Calculated properties

| formula | space group | system | method | result | measured |
|---|---|---|---|---|---|
| Na2LiMg(CO3)(PO4) | P21/m | - | r²SCAN+U | calculated density 2.66 g cm⁻³ | - |
| Mn₃As₂ | C2/m, monoclinic | - | r2SCAN | calculated density 6.12 g cm⁻³; energy above the convex hull of competing phases 31 meV atom⁻¹; cohesive energy 3.48 eV per atom; N(EF) 0.30 per eV per atom | - |
| V₃Fe | Fm-3m, cubic | - | r2SCAN | calculated density 6.89 g cm⁻³; energy above the convex hull of competing phases 23 meV atom⁻¹; cohesive energy 4.73 eV per atom; N(EF) 0.66 per eV per atom | - |
| Ni4Ga3Al | R3 | no spin | r2SCAN | calculated density 8.05 g cm⁻³; cohesive energy 4.30 eV per atom; N(EF) 0.324 per eV per atom | - |
| AgBiP₂S₆ | P-1, triclinic | - | r²SCAN+rVV10 | calculated density 4.33 g cm⁻³; energy above the convex hull of competing phases -11 meV atom⁻¹; cohesive energy 3.48 eV per atom | - |
| ScCrF₆ | Fm-3m, cubic | - | r2SCAN | calculated density 2.92 g cm⁻³; energy above the convex hull of competing phases 7 meV atom⁻¹; cohesive energy 5.26 eV per atom | - |
| LaPtSi₂ | Cmcm, orthorhombic | - | r2SCAN | calculated density 8.24 g cm⁻³; energy above the convex hull of competing phases -23 meV atom⁻¹; cohesive energy 5.83 eV per atom; N(EF) 0.33 per eV per atom | - |
| reidite (ZrSiO4) | I41/a | - | r2SCAN | calculated density 5.15 g cm⁻³; energy above the convex hull of competing phases 69 meV atom⁻¹; cohesive energy 6.97 eV per atom | density 5.16 g/cm³ (reidite, scheelite type) |
| Ba₂B₁₀O₁₇ | P-1, triclinic | - | r2SCAN | calculated density 3.47 g cm⁻³; energy above the convex hull of competing phases -2 meV atom⁻¹; cohesive energy 6.71 eV per atom | - |
| LuMg₂Cr₃S₈ | R-3m, rhombohedral | - | r2SCAN | calculated density 3.78 g cm⁻³; energy above the convex hull of competing phases 37 meV atom⁻¹; cohesive energy 4.43 eV per atom | - |
| NiAsO₃ | R3, rhombohedral | - | r²SCAN+U | calculated density 5.83 g cm⁻³; energy above the convex hull of competing phases 238 meV atom⁻¹ | - |
| Bi₂Si₃O₉ | P6₃/m, hexagonal | - | r2SCAN | calculated density 5.56 g cm⁻³; energy above the convex hull of competing phases 3 meV atom⁻¹; cohesive energy 5.60 eV per atom | - |
| Y₃ONS₂ | C2/m, monoclinic | - | r2SCAN | calculated density 4.41 g cm⁻³; energy above the convex hull of competing phases 7 meV atom⁻¹; cohesive energy 6.39 eV per atom | - |
| ThSi | Fm-3m, cubic | - | r2SCAN | calculated density 7.80 g cm⁻³; cohesive energy 6.01 eV per atom; N(EF) 0.267 per eV per atom | ThSi (orthorhombic, Pnma): density 9.03 g/cm³ (theoretical density) |
| double perovskite Sr₂YNbO₆ | - | - | r2SCAN | calculated density 5.34 g cm⁻³; energy above the convex hull of competing phases -34 meV atom⁻¹; cohesive energy 6.51 eV per atom | - |
| Cr3Si-type V₃As | - | - | r2SCAN | calculated density 7.26 g cm⁻³; energy above the convex hull of competing phases -96 meV atom⁻¹; cohesive energy 4.75 eV per atom; N(EF) 0.40 per eV per atom | - |